Relaxed structures from a DFT study of interstitial Ni at the Ga core of the perfect 60° dislocation in GaP (F-43m)

They can include metastable forms and reference structures, such as a clean host or a free molecule. Learned potentials proposed many of the starting structures, and made any amorphous part.

The defect in the dipole's cell (Ga288NiP288, charge +1, net moment 1 μB), relaxed in r2SCAN:
577
Lattice="18.2202 -18.9769 -0.8794 21.7806 18.9769 0.4988 0 0 15.4207" pbc="T T T"
P 23.849 -0.415 -0.225
P 22.12 -3.564 0.002
Ga 17.617 -2.766 -0.015
Ga 24.335 -2.76 0.008
P 20.067 -6.721 0.145
Ga 22.284 -5.934 0.126
P 15.468 -3.605 0.067
P 19.856 -16.208 0.19
Ga 15.513 -15.415 0.241
Ga 22.145 -15.411 0.19
P 22.3 -13.038 0.217
Ga 24.573 -12.279 0.236
Ga 17.872 -12.246 0.243
P 17.907 -9.886 0.244
P 24.621 -9.881 0.214
Ga 20.123 -9.087 0.203
P 26.878 -6.651 0.191
Ga 15.636 -5.951 0.201
P 29.167 -3.3 0.174
P 15.657 -13.057 0.299
Ga 26.875 -9.077 0.254
Ga 29.131 -5.765 0.255
P 10.66 -0.658 0.265
Ga 13.529 -9.116 0.357
P 13.47 -6.79 0.359
Ga 11.185 -2.926 0.384
P 11.331 -9.895 0.479
Ga 31.621 -2.639 0.468
Ga 9.108 -6.129 0.586
P 38.894 -0.417 0.635
P 6.884 -6.782 0.692
P 9.095 -3.842 0.708
P 32.252 -0.317 0.7
Ga 34.566 0.425 0.663
Ga 4.981 -2.747 0.843
P 35.071 2.758 0.797
Ga 33.13 6.772 0.917
P 5.52 -0.429 1.036
Ga 7.869 0.299 1.045
Ga 1.175 0.425 1.01
Ga 30.911 3.811 0.954
P 30.904 6.106 1.01
P 8.488 2.631 1.108
P 28.752 3.003 1.111
Ga 28.669 9.885 1.119
Ga 10.908 3.317 1.232
P 10.878 5.774 1.213
Ga 26.503 6.815 1.187
P 13.13 9.083 1.235
P 26.462 9.136 1.216
Ga 24.456 3.594 1.336
P 24.347 5.946 1.295
Ga 13.121 6.657 1.284
P 19.869 9.084 1.334
Ga 15.383 9.877 1.306
Ga 22.081 9.894 1.305
P 15.449 12.27 1.311
P 22.143 12.253 1.338
Ga 24.359 13.073 1.297
P 15.617 2.728 1.411
P 22.31 2.752 1.449
Ga 17.828 3.545 1.437
P 17.693 5.916 1.364
Ga 19.908 6.72 1.36
Ga 17.718 13.038 1.353
P 17.916 15.406 1.413
P 24.532 15.426 1.376
Ga 20.202 16.218 1.42
P 13.861 -0.511 1.497
Ga 16.01 0.37 1.593
P 20.524 -0.422 1.678
P 27.17 -0.35 1.691
Ga 22.691 0.403 1.661
P 18.757 -3.571 1.934
Ga 20.943 -2.77 1.9
P 25.573 -3.514 1.978
Ga 14.346 -2.809 1.976
Ga 27.831 -2.667 2.029
Ga 29.077 0.866 1.955
Ga 18.791 -15.403 2.126
Ga 21.196 -12.245 2.145
P 21.243 -9.873 2.133
Ga 23.484 -9.09 2.131
P 16.745 -6.739 2.129
P 23.447 -6.707 2.069
Ga 18.936 -5.931 2.064
Ga 25.683 -5.9 2.095
P 16.544 -16.229 2.158
P 18.955 -13.04 2.164
Ga 14.609 -12.237 2.24
P 27.995 -9.917 2.2
Ga 16.812 -9.091 2.176
P 30.265 -6.618 2.213
P 14.616 -9.899 2.27
Ga 12.374 -6.029 2.302
P 12.255 -3.711 2.291
Ga 10.231 -9.155 2.428
Ga 32.553 -5.887 2.353
P 32.713 -3.498 2.403
P 10.202 -6.853 2.488
Ga 35.062 -2.752 2.465
Ga 5.844 -5.965 2.643
P 35.576 -0.416 2.58
Ga 37.864 0.406 2.571
P 5.93 -3.63 2.746
Ga 8.143 -2.97 2.675
Ga 31.369 0.685 2.668
Ga 34.118 3.643 2.742
P 31.917 2.956 2.841
P 34.185 5.97 2.821
P 2.206 -0.397 2.932
P 8.76 -0.705 2.997
Ga 4.5 0.413 2.962
P 5.012 2.751 2.995
Ga 7.364 3.474 3.03
Ga 29.816 6.842 2.953
P 29.773 9.146 3.026
Ga 27.652 3.761 3.056
P 7.465 5.873 3.05
P 27.62 6.071 3.093
Ga 9.749 6.625 3.12
Ga 12.005 9.922 3.142
P 12.169 2.61 3.197
P 25.581 2.779 3.248
P 14.3 5.886 3.233
Ga 23.226 6.759 3.195
P 16.515 9.081 3.241
P 23.182 9.105 3.229
Ga 25.375 9.923 3.153
P 25.411 12.259 3.209
Ga 12.617 0.24 3.315
Ga 14.403 3.495 3.299
P 21.042 5.926 3.296
Ga 16.535 6.698 3.275
Ga 18.752 9.873 3.26
P 18.821 12.242 3.278
Ga 21.06 13.048 3.274
P 21.259 15.41 3.338
Ga 23.507 16.243 3.319
P 18.993 2.75 3.388
Ga 21.174 3.565 3.354
P 17.192 -0.425 3.568
P 23.848 -0.416 3.629
Ga 19.365 0.395 3.566
Ga 25.985 0.457 3.567
Ga 17.618 -2.766 3.84
P 15.468 -3.605 3.923
P 22.12 -3.564 3.857
Ga 24.336 -2.762 3.862
P 19.856 -16.208 4.046
Ga 22.145 -15.411 4.046
P 20.067 -6.72 4
P 26.879 -6.65 4.047
Ga 22.284 -5.934 3.981
P 29.167 -3.298 4.03
Ga 15.512 -15.415 4.099
P 22.3 -13.038 4.073
Ga 24.573 -12.278 4.091
Ga 17.871 -12.246 4.099
P 17.907 -9.885 4.1
P 24.621 -9.88 4.07
Ga 20.124 -9.087 4.058
Ga 26.875 -9.076 4.11
Ga 15.637 -5.951 4.056
Ga 29.132 -5.764 4.11
P 10.659 -0.66 4.12
P 15.655 -13.056 4.156
Ga 13.53 -9.118 4.212
P 13.469 -6.791 4.214
Ga 11.184 -2.928 4.239
P 11.329 -9.897 4.334
Ga 31.622 -2.639 4.324
Ga 9.107 -6.131 4.441
P 6.881 -6.785 4.548
P 38.894 -0.417 4.49
Ga 34.568 0.426 4.519
P 9.093 -3.845 4.563
P 32.254 -0.316 4.555
Ga 4.981 -2.748 4.698
P 35.068 2.76 4.656
Ga 30.939 3.796 4.798
P 30.912 6.092 4.848
Ga 33.141 6.77 4.769
P 5.519 -0.43 4.891
Ga 7.868 0.298 4.9
Ga 1.175 0.425 4.865
P 28.783 2.973 4.933
P 8.489 2.63 4.963
Ga 26.553 6.841 5.024
Ga 28.667 9.881 4.974
Ga 10.909 3.317 5.087
Ga 24.431 3.524 5.131
P 10.879 5.774 5.068
Ga 13.122 6.657 5.139
P 13.13 9.083 5.09
P 26.446 9.146 5.077
P 17.69 5.916 5.215
P 24.287 5.975 5.182
Ga 19.902 6.72 5.215
P 19.867 9.084 5.189
Ga 15.384 9.877 5.161
Ga 22.078 9.894 5.165
P 15.449 12.27 5.166
P 22.142 12.253 5.192
Ga 17.719 13.037 5.208
Ga 24.358 13.071 5.153
P 24.532 15.425 5.231
P 15.618 2.727 5.266
P 22.283 2.748 5.304
Ga 17.83 3.545 5.294
P 17.916 15.406 5.268
Ga 20.202 16.217 5.275
P 13.861 -0.512 5.352
Ga 16.01 0.369 5.449
P 20.526 -0.421 5.535
P 27.17 -0.343 5.545
Ga 22.695 0.401 5.518
P 18.758 -3.57 5.79
P 25.575 -3.51 5.834
Ga 14.345 -2.81 5.831
Ga 20.945 -2.769 5.755
Ga 29.097 0.838 5.804
P 23.448 -6.704 5.924
Ga 18.937 -5.93 5.919
Ga 27.832 -2.669 5.888
P 16.545 -16.229 6.014
Ga 18.792 -15.403 5.981
P 18.956 -13.039 6.019
Ga 21.197 -12.244 6.001
P 21.244 -9.871 5.988
Ga 16.812 -9.091 6.032
Ga 23.484 -9.089 5.987
P 16.746 -6.739 5.985
Ga 25.685 -5.899 5.952
Ga 14.606 -12.237 6.097
P 14.615 -9.899 6.126
P 27.996 -9.917 6.055
P 30.265 -6.618 6.068
P 12.253 -3.714 6.146
Ga 12.372 -6.032 6.158
Ga 32.554 -5.887 6.208
Ga 10.23 -9.159 6.284
P 10.198 -6.856 6.343
P 32.714 -3.498 6.259
Ga 35.062 -2.752 6.321
P 35.576 -0.416 6.436
Ga 37.865 0.406 6.426
Ga 5.842 -5.966 6.501
Ga 8.142 -2.971 6.53
Ga 31.383 0.686 6.53
Ni 25.76 4.988 6.518
P 5.929 -3.63 6.601
Ga 34.112 3.644 6.604
P 31.906 2.961 6.712
P 34.179 5.971 6.683
P 2.206 -0.397 6.787
Ga 4.5 0.413 6.817
Ga 29.88 6.835 6.803
P 8.761 -0.705 6.852
P 5.012 2.751 6.85
Ga 7.364 3.474 6.885
Ga 27.759 3.713 6.89
P 7.465 5.873 6.905
P 29.765 9.138 6.881
P 27.642 6.109 7.006
Ga 9.749 6.625 6.975
Ga 12.006 9.922 6.997
Ga 25.366 9.921 7.028
P 12.17 2.61 7.052
P 14.3 5.887 7.088
Ga 16.535 6.698 7.131
Ga 23.18 6.768 7.123
P 16.515 9.081 7.097
P 23.171 9.114 7.093
Ga 18.751 9.873 7.118
P 18.821 12.242 7.133
P 25.409 12.258 7.066
Ga 21.06 13.048 7.13
Ga 12.617 0.24 7.17
P 18.995 2.749 7.245
P 25.524 2.807 7.153
Ga 14.403 3.495 7.154
Ga 21.176 3.568 7.231
P 21.011 5.925 7.157
P 21.258 15.409 7.193
Ga 23.507 16.243 7.174
P 17.191 -0.426 7.423
Ga 19.364 0.394 7.423
P 23.871 -0.381 7.488
Ga 26.033 0.464 7.45
P 22.128 -3.548 7.713
Ga 17.617 -2.766 7.696
Ga 24.348 -2.744 7.72
Ga 22.291 -5.925 7.836
P 15.467 -3.605 7.778
P 19.856 -16.208 7.901
Ga 22.145 -15.411 7.901
P 22.301 -13.038 7.928
Ga 24.573 -12.279 7.946
P 24.622 -9.88 7.924
Ga 20.126 -9.083 7.913
P 20.072 -6.714 7.855
P 26.879 -6.65 7.902
Ga 15.635 -5.951 7.911
P 29.168 -3.298 7.888
Ga 15.512 -15.414 7.954
P 15.655 -13.055 8.011
Ga 17.872 -12.244 7.953
P 17.909 -9.883 7.955
Ga 26.876 -9.077 7.965
Ga 29.133 -5.765 7.966
P 10.659 -0.659 7.975
Ga 13.528 -9.118 8.067
P 13.468 -6.791 8.07
Ga 11.184 -2.928 8.095
P 11.327 -9.897 8.191
Ga 31.623 -2.641 8.18
Ga 9.107 -6.13 8.299
P 38.894 -0.418 8.345
P 6.883 -6.784 8.402
P 9.094 -3.843 8.418
P 32.257 -0.318 8.417
Ga 34.57 0.425 8.376
P 35.068 2.759 8.513
Ga 4.981 -2.747 8.554
Ga 33.132 6.77 8.633
P 5.519 -0.43 8.746
Ga 1.175 0.425 8.72
Ga 30.913 3.806 8.667
P 30.901 6.101 8.736
Ga 7.869 0.299 8.755
P 8.489 2.631 8.818
P 28.744 3.002 8.842
Ga 28.666 9.881 8.838
Ga 10.909 3.317 8.942
P 10.879 5.774 8.923
Ga 26.498 6.834 8.949
P 13.13 9.083 8.945
P 26.454 9.149 8.939
P 24.331 5.956 9.024
Ga 13.122 6.657 8.994
P 19.865 9.085 9.047
Ga 15.384 9.877 9.016
Ga 22.075 9.9 9.03
P 15.449 12.27 9.021
Ga 24.358 13.072 9.011
P 15.618 2.727 9.121
Ga 24.432 3.593 9.1
P 17.682 5.915 9.076
Ga 19.891 6.72 9.082
P 22.14 12.257 9.051
Ga 17.719 13.037 9.064
P 17.916 15.406 9.123
P 24.532 15.426 9.087
Ga 20.203 16.217 9.131
P 13.861 -0.512 9.207
P 22.289 2.754 9.174
Ga 17.829 3.545 9.152
Ga 16.009 0.37 9.305
P 20.527 -0.42 9.388
P 27.175 -0.348 9.428
Ga 22.694 0.408 9.378
P 18.758 -3.57 9.645
Ga 20.945 -2.768 9.612
P 25.576 -3.51 9.69
Ga 14.346 -2.809 9.687
Ga 27.836 -2.671 9.75
Ga 29.086 0.859 9.685
Ga 18.792 -15.403 9.836
P 21.244 -9.871 9.843
Ga 23.484 -9.089 9.841
P 16.746 -6.738 9.839
P 23.448 -6.704 9.78
Ga 18.936 -5.93 9.774
Ga 25.685 -5.898 9.806
P 16.544 -16.23 9.869
P 18.955 -13.039 9.874
Ga 21.197 -12.243 9.855
P 27.996 -9.918 9.91
Ga 16.811 -9.09 9.886
P 30.265 -6.618 9.924
Ga 14.606 -12.236 9.952
P 14.615 -9.898 9.98
Ga 12.373 -6.029 10.014
P 12.255 -3.711 10.001
Ga 10.23 -9.155 10.142
Ga 32.554 -5.888 10.064
P 32.714 -3.499 10.115
P 10.202 -6.853 10.199
Ga 35.062 -2.752 10.176
P 35.576 -0.417 10.293
Ga 37.865 0.405 10.282
Ga 5.843 -5.965 10.355
Ga 8.142 -2.97 10.386
Ga 31.379 0.691 10.385
P 5.93 -3.63 10.456
Ga 34.108 3.646 10.457
P 34.181 5.972 10.54
P 2.207 -0.396 10.642
P 31.903 2.964 10.567
P 8.761 -0.704 10.707
Ga 4.5 0.413 10.672
P 5.013 2.751 10.705
Ga 7.364 3.474 10.74
Ga 29.805 6.842 10.684
P 29.774 9.147 10.74
Ga 27.637 3.77 10.784
P 7.466 5.873 10.76
P 27.61 6.076 10.838
Ga 9.75 6.625 10.831
P 12.169 2.611 10.907
P 14.297 5.886 10.945
P 23.178 9.101 10.944
Ga 12.006 9.922 10.853
Ga 25.369 9.926 10.883
P 25.409 12.262 10.923
Ga 12.617 0.241 11.025
P 25.566 2.802 11.012
Ga 14.403 3.495 11.01
P 21.029 5.928 11.007
Ga 16.532 6.698 10.99
Ga 23.216 6.749 10.963
P 16.514 9.081 10.953
Ga 18.75 9.873 10.975
P 18.82 12.243 10.99
Ga 21.059 13.05 10.988
P 21.258 15.411 11.05
Ga 23.507 16.244 11.03
P 18.99 2.75 11.104
Ga 21.169 3.567 11.089
P 17.192 -0.426 11.278
P 23.848 -0.414 11.343
Ga 19.365 0.396 11.278
Ga 25.979 0.475 11.3
P 15.469 -3.605 11.633
P 22.12 -3.563 11.568
Ga 17.617 -2.766 11.551
Ga 24.336 -2.76 11.574
P 20.067 -6.72 11.71
Ga 22.284 -5.933 11.692
P 29.169 -3.3 11.746
P 19.857 -16.207 11.755
Ga 15.509 -15.415 11.808
Ga 22.146 -15.411 11.755
P 22.301 -13.038 11.783
Ga 24.573 -12.278 11.801
Ga 17.871 -12.246 11.808
P 17.907 -9.885 11.809
P 24.621 -9.88 11.779
Ga 20.123 -9.087 11.768
Ga 26.875 -9.077 11.82
P 26.879 -6.65 11.757
Ga 15.636 -5.951 11.767
Ga 29.132 -5.766 11.822
P 10.659 -0.658 11.83
P 15.655 -13.056 11.866
Ga 13.529 -9.116 11.923
P 13.47 -6.79 11.925
P 11.331 -9.895 12.046
Ga 11.184 -2.926 11.95
Ga 31.623 -2.639 12.036
Ga 9.107 -6.129 12.153
P 38.895 -0.417 12.201
Ga 34.566 0.426 12.231
P 6.883 -6.782 12.258
P 9.095 -3.842 12.273
P 32.252 -0.316 12.271
Ga 4.981 -2.747 12.409
P 35.065 2.759 12.366
Ga 30.908 3.812 12.524
Ga 33.126 6.772 12.486
P 5.52 -0.429 12.601
Ga 7.869 0.299 12.61
Ga 1.176 0.425 12.575
P 30.901 6.107 12.582
P 8.489 2.631 12.673
P 28.751 3.001 12.676
Ga 28.666 9.884 12.69
Ga 10.908 3.317 12.797
P 10.878 5.774 12.779
Ga 26.492 6.816 12.775
P 13.13 9.083 12.801
P 26.459 9.137 12.787
Ga 24.453 3.603 12.929
P 17.688 5.916 12.929
P 24.334 5.953 12.877
Ga 13.121 6.657 12.851
Ga 19.902 6.719 12.93
P 19.868 9.084 12.901
Ga 15.383 9.877 12.872
Ga 22.081 9.894 12.878
P 15.449 12.269 12.877
P 22.143 12.253 12.905
Ga 17.718 13.038 12.92
Ga 24.358 13.074 12.867
P 24.532 15.427 12.943
P 15.616 2.728 12.978
P 22.308 2.754 13.02
Ga 17.826 3.545 13.008
P 17.916 15.406 12.978
Ga 20.203 16.218 12.987
P 13.862 -0.511 13.062
P 20.524 -0.421 13.244
Ga 16.01 0.37 13.159
Ga 22.69 0.406 13.23
P 27.163 -0.343 13.266
P 18.757 -3.571 13.5
P 25.573 -3.514 13.544
Ga 14.346 -2.809 13.542
Ga 20.943 -2.77 13.466
Ga 29.074 0.867 13.529
P 23.447 -6.707 13.635
Ga 18.936 -5.931 13.63
Ga 27.828 -2.664 13.598
P 16.545 -16.23 13.722
Ga 18.792 -15.403 13.69
P 18.955 -13.04 13.729
Ga 21.196 -12.244 13.71
P 21.243 -9.873 13.698
Ga 16.811 -9.091 13.742
Ga 23.483 -9.09 13.697
P 16.746 -6.739 13.695
Ga 25.683 -5.9 13.661
Ga 14.605 -12.237 13.807
P 14.616 -9.898 13.836
P 27.995 -9.918 13.766
P 30.265 -6.619 13.779
Ga 12.373 -6.028 13.868
Ga 32.553 -5.888 13.919
P 12.255 -3.711 13.856
Ga 10.23 -9.155 13.995
P 32.714 -3.499 13.969
Ga 35.062 -2.752 14.031
P 10.203 -6.852 14.053
P 35.576 -0.417 14.146
Ga 37.865 0.406 14.136
Ga 5.843 -5.964 14.21
Ga 8.143 -2.969 14.24
Ga 31.366 0.691 14.239
P 5.931 -3.629 14.311
Ga 34.106 3.645 14.313
P 31.903 2.963 14.419
P 34.181 5.972 14.391
P 2.207 -0.395 14.498
Ga 4.5 0.413 14.527
Ga 29.809 6.84 14.53
P 8.761 -0.704 14.563
P 5.012 2.751 14.561
Ga 7.364 3.474 14.595
Ga 27.652 3.761 14.625
P 7.465 5.873 14.615
P 29.775 9.146 14.592
P 27.614 6.072 14.673
Ga 9.748 6.625 14.686
Ga 12.005 9.921 14.708
Ga 25.374 9.92 14.727
P 12.168 2.611 14.763
P 25.574 2.8 14.848
P 14.301 5.887 14.8
Ga 16.537 6.699 14.843
Ga 23.221 6.746 14.802
P 16.515 9.081 14.808
P 23.182 9.098 14.795
Ga 18.752 9.873 14.827
P 18.821 12.243 14.844
P 25.411 12.258 14.776
Ga 21.06 13.048 14.84
Ga 12.618 0.241 14.88
Ga 14.402 3.496 14.865
Ga 21.178 3.564 14.931
P 21.034 5.926 14.859
P 21.259 15.41 14.904
Ga 23.507 16.245 14.885
P 18.995 2.75 14.956
P 17.191 -0.426 15.133
Ga 19.363 0.395 15.132
Ga 25.98 0.474 15.145
